Calculated properties

Calculations on the gas-phase protolysis SnCl4 + CH3SH → Sn(CH3S)Cl3 + HCl with ωB97X-D3(BJ) yield an activation entropy at 298 K and 1 bar (from separated reactants, singlet path) of -153.5 J/(mol K) and a zero-point contribution to the activation enthalpy (from separated reactants, singlet path) of -4.5 kJ/mol.